{"formula": "S adsorbed on clean Cu(100), coverage 15.8 nm⁻²", "case": "in-plane supercell area: 1.01 nm2", "xc": "r²SCAN+rVV10", "remark": "a rebuilt layer, which a real surface needn't reach; from a provisional projection", "ICOHP averaged over the bonds from added S to its Cu neighbours (6 bonded, one or more over 0.6 Å higher than the S) [eV]": -1.59, "ICOBI_avg(S–Cu) for introduced S bound to 6 Cu (the highest of them more than 0.6 Å above that S)": 0.20}
{"formula": "HI on CH2CHCH2-precovered Mo(110) (2.7 CH2CHCH2/nm²)", "case": "periodic surface cell of 1.12 square nanometres", "xc": "r²SCAN+rVV10//rev-vdW-DF2", "remark": "the same calculation in rev-vdW-DF2 missed its lab check on clean surfaces; an adsorbed state may be short-lived", "change in adsorbate binding energy from the clean surface (positive = weakened, negative = strengthened) [eV]": 0.13}
{"formula": "Si2CN4 (silicon carbodiimide nitride)", "sg": "Aea2, no. 41", "case": "interstitial Cr (Cr(i))", "xc": "DD-RSH-CAM", "remark": "a lower state may be missing; less sure for a partly filled d or f shell; this method missed its lab check", "(2+/+) defect level above the top of the valence band [eV]": 3.56, "(2+/+) defect level below the bottom of the conduction band [eV]": 3.90, "(+/0) defect level above the top of the valence band [eV]": 4.62, "donor ionization energy (+/0) [eV]": 2.83, "(0/2−) defect level above the top of the valence band [eV]": 5.75, "(0/2−) defect level below the bottom of the conduction band [eV]": 1.71}
{"formula": "product complex (PC) for the ligand exchange RuHCl3(g) + SiH4(g) → RuH2Cl2(g) + SiH3Cl(g)", "case": "spin-zero state", "xc": "PBE0-D3(BJ)//ωB97X-D3(BJ)", "remark": "not checked against measurements; a ground state's spin is unsure", "enthalpy change from the free reactants at 298 K [kJ/mol]": -144.3}
{"formula": "dissociation of adsorbed H2O into adsorbed OH and H on the Al/Ru-terminated RuAl(110) surface", "xc": "harmonic transition-state theory on r²SCAN+rVV10//rev-vdW-DF2", "remark": "the same calculation in rev-vdW-DF2 missed its lab check on barriers; the slab's lower magnetic state isn't used", "log10 of the rate constant of the forward reaction in s⁻¹ at 200 °C": 7.4, "log10 of the rate constant of the forward reaction in s⁻¹ at 300 °C": 8.2, "log10 of the rate constant of the forward reaction in s⁻¹ at 400 °C": 8.8, "log10 of the reverse rate constant in s⁻¹ at 300 °C, per site at unit coverages": -0.5, "log10 of the reaction probability per gas-surface collision at 300 °C": -1.3}
{"formula": "fluorinated m-HfO2(-111) (18.3 F nm⁻²) after 4.6 nm⁻² O → 2 F exchanges", "case": "one impact of a neutral 25 eV Ar atom, perpendicular incidence, aimed 0.1 Å off the highest Hf atom, path 1.35 Å from F (1.2 Å above the top) and 1.67 Å from F (1.0 Å above the top), substrate at 0 K, at maximum force on the projectile", "xc": "r2SCAN", "remark": "not checked against measurements; one trajectory, not a mean", "E_pot relative to the resting slab plus the isolated projectile [eV]": 15.35}
{"formula": "low quartz (silicon dioxide)", "case": "Na–Mg defect pair (Na(i)–Mg(Si)), charge 0, spin 1/2, about C1 symmetry, nucleus: Si with 4 O at 1.60 to 1.64 Å, 1.64 Å from the atom with the most spin", "xc": "PBEsol on HSE06 geometries", "remark": "the isotropic part lacks core polarization", "isotropic ²⁹Si hyperfine parameter A_iso [MHz]": 16.3, "anisotropic HF interaction constant b for ²⁹Si (defined by A∥ = a + 2b) [MHz]": -1.28}
{"formula": "BP (F-43m) with Se on 6.25% of the P sites (2.7×10²¹ cm⁻³)", "case": "periodic array of neutral dopants, at the undoped r2SCAN lattice, no spin-orbit coupling", "xc": "r2SCAN", "remark": "not checked against measurements", "Fermi energy EF above the conduction-band minimum (CBM) [eV]": 0.449}
{"formula": "HfN (hafnium mononitride)", "sg": "Fm-3m, no. 225", "case": "stretched along [111], otherwise unconstrained", "xc": "r2SCAN", "remark": "past the first instability in r2SCAN", "lateral strain normal to both the tensile axis and [1-10] at 35% elongation [%]": -4.1, "lateral strain normal to both the tensile axis and [1-10] at 37.5% elongation [%]": -4.0, "lateral strain normal to both the tensile axis and [1-10] at 40% elongation [%]": -3.9, "lateral strain normal to both the tensile axis and [1-10] at 42.5% elongation [%]": -4.0, "lateral strain normal to both the tensile axis and [1-10] at 45% elongation [%]": -4.0, "lateral strain normal to both the tensile axis and [1-10] at 47.5% elongation [%]": -4.1}
{"formula": "structurally distorted (100)-oriented cubic TaN with a bare surface", "case": "C atom (bonded to 3 H and N; one of 3 alike) of intact adsorbed NMe3, surface coverage 0.65 nm⁻²", "xc": "r²SCAN+rVV10", "remark": "the thin slab distorts; the surface is metastable, as it has a lower form", "d_min(C–H) [Å]": 1.09, "d_max(C–H) [Å]": 1.10, "C–N bond length [Å]": 1.48, "perpendicular height above the outermost heavy atom of the adsorbate-free substrate [Å]": 2.4}
{"formula": "B4C", "sg": "Cm", "case": "interstitial Pd, in the growth that favours it most, with chemical potentials relative to the elements of -0.34 eV for Pd", "xc": "r²SCAN with HSE06 band edges", "remark": "a lower state may be missing; not checked against measurements", "defect formation energy ΔHD,q (q = +1, EF = EV) [eV]": 5.21, "defect formation energy ΔHD,q (q = 0, EF = EV) [eV]": 6.06, "defect formation energy ΔHD,q (q = -1, EF = EV) [eV]": 9.76, "defect formation energy ΔHD,q (q = -2, EF = EV) [eV]": 12.78, "defect formation energy ΔHD,q (q = -3, EF = EV) [eV]": 16.84, "defect formation enthalpy with the Fermi energy at midgap [eV]": 6.06}
{"formula": "amorphous In-Ga-Zn oxide (In:Ga:Zn = 10:1:1)", "case": "O atom (bonded to 3 In at 2.04 to 2.11 Å), defect-free, quenched sample 6", "xc": "r2SCAN", "remark": "such values missed their lab check; a learned potential made the glass", "C_Q (e²qQ/h) of ¹⁷O [MHz]": 5.53, "EFG asymmetry parameter η": 0.32}
{"formula": "amorphous phase of In-Ga-Zn-O with 1:3:6 cation stoichiometry", "case": "Zn atom (with a share of the trapped electrons; neighbours O at 1.91, 2.00 and 2.12 Å; nearest metal Zn at 2.48 Å; 3.45 Å from the defect) at interstitial H (charge -1; as a hydroxyl; nearest metals Zn at 2.4 Å, Ga at 2.4 Å, Zn at 2.5 Å, Zn at 2.6 Å and Ga at 2.6 Å)", "xc": "r²SCAN ΔSCF", "remark": "not checked against measurements; a learned potential made the glass; metals trap two of the electrons, and in HSE06 such forms are almost never as stable as charge +1; includes a lasting rearrangement of the glass; without the cell's charged background, about 0.2 eV higher per unit of positive charge", "ΔBE(Zn 2p) relative to the Zn mean in the defect-free film [eV]": 0.19}
{"formula": "otherwise clean InP(110) surface", "case": "reaction H2(g) + CH3* → H* + CH4(g) (exchange with a surface group; the molecule's H atom bonds to the surface group's C atom, and the rest of the molecule stays on the surface) at a surface In atom, H on an adjacent P, 1.47 nm² surface cell", "xc": "ωB97M-V//r²SCAN+rVV10", "remark": "not checked against measurements", "Ea (relative to the adsorbed state) [eV]": 1.54, "ETS relative to separated reactants [eV]": 1.41, "reverse activation energy from the adsorbed products [eV]": 1.76, "energetic span of the reaction path, desorption included (largest rise from any state to a later one) [eV]": 1.54}
{"formula": "a-In-Ga-O (cation ratio In:Ga = 1:5)", "case": "melt-quench model no. 3, without defects", "xc": "HSE06 ΔSCF on r²SCAN geometries", "remark": "such values missed their lab check; a learned potential made the glass", "shift of the mean ΔBE (O 1s − In 3d) from its value in crystalline In2O3 [eV]": 0.40, "change in the mean core-level separation Eb(O 1s) − Eb(Ga 2p) compared with the β-Ga2O3 crystal [eV]": -0.11}
{"formula": "Ge(100)-(2×1), with one H on each dimer atom", "case": "etch step (*Ge)2(*GeH)Ge(OCH3) + HCl(g) → (*Ge)2GeCl(OCH3) + *GeH2 (HCl breaking the Ge-Ge dimer bond), 1.28 nm² cell", "xc": "r²SCAN+rVV10", "ZPE(TS) − ZPE(separated reactants) [eV]": -0.05, "change in zero-point energy from the separated reactants to the product [eV]": 0.06}
{"formula": "hexagonal gallium(III) nitride", "case": "vacancy–Fe defect pair (v(N)–Fe(Ga)), net spin moment: 4 μB for charge 0, 3 μB for charge -1", "xc": "HSE06", "acceptor ionization energy (0/−) [eV]": 2.65, "(0/−) defect level below the bottom of the conduction band [eV]": 0.56}
{"formula": "a-Ga-Zn-O (cation ratio Ga:Zn = 5:1)", "case": "Ga atom (bonded to 4 O; 3.97 Å from the defect) at interstitial H (charge -1; as a hydroxyl; nearest metals Ga at 2.5 Å, Zn at 2.6 Å, Ga at 2.7 Å, Zn at 2.8 Å and Ga at 3.0 Å)", "xc": "HSE06 on r²SCAN geometries", "remark": "such values missed their lab check; a learned potential made the glass; metals trap two of the electrons", "⁷¹Ga NMR quadrupolar coupling parameter C_Q [MHz]": 29.5}
{"formula": "surface reaction Co(PF3)4_ads → Co(PF3)3_ads + PF3_ads over Co(0001)", "xc": "harmonic transition-state theory on rev-vdW-DF2", "remark": "this method missed its lab check on barriers; a bond is so stretched that an adsorbate may be little more than its pieces; a ligand is bound by another atom than usual", "log10 of the reverse rate constant in s⁻¹ at 300 °C, per site at unit coverages": -8.7}
{"formula": "amorphous ZrO2 MIM capacitor with Pt(111) electrodes", "case": "O atom (bonded to 3 Zr at 2.10 to 2.17 Å; 3.0 Å into the amorphous ZrO2 from the electrode's outer plane) in a stack", "xc": "r2SCAN", "remark": "one small model of the interface", "Bader partial charge q of oxygen (ground state) [e]": -1.32, "increase in electron population on the core-hole atom from states within about 1 eV of the Fermi energy": 0.00}
{"formula": "wurtzite GaN with Fe on 16.7% of the cation sites", "case": "stress-free, one quasi-random Ga40Fe8N48 cell", "xc": "HSE06", "remark": "not checked against measurements; an electronic state is unsure", "thickness-mode electromechanical coupling coefficient kt² [%]": 1.6}
{"formula": "trivalent silicon defect bonded to three carbon atoms near the interface of SiO2 on the polar faces of 4H-SiC", "case": "0.8 Å into the 4H-SiC from interface 1, the Si face, (0001), of 4H-SiC against SiO2, total charge 0, reaction: Si• + H2S → Si-SH + H", "xc": "LC-ωPBE", "remark": "one path at one site in one model; not checked against measurements", "ΔEIS vs. DB⁰ + H2S(g) [eV]": 0.80, "final-state energy relative to the isolated neutral dangling bond and gas-phase H2S [eV]": 2.36}
{"formula": "rutile SnO2", "sg": "P42/mnm", "case": "C on O's site, net spin 0 μB at charge +6 and 1 μB at charge +5", "xc": "r2SCAN", "remark": "it has rearranged away from the named sites; the same atoms are lower as another defect; one charge is never the lowest (negative U); an unsure charge correction; from an extrapolated curve; such values missed their lab check", "structural relaxation energy of the q = +5 state from the atomic positions of the q = +6 state [eV]": 0.58, "Huang-Rhys parameter for charge state +5, from the relaxed geometry of charge state +6": 21}
{"formula": "rock-salt magnesia", "case": "missing O atom (v(O)), net spin moment: 1 μB for charge +1, 0 μB for charge 0", "xc": "HISS + one-dimensional multiphonon theory with HSE06 coupling", "remark": "other routes probably dominate; such values missed their lab check badly, and real capture can be far faster", "direct MPE electron capture cross section at 300 K (initial charge +1) [cm²]": 5.3e-19}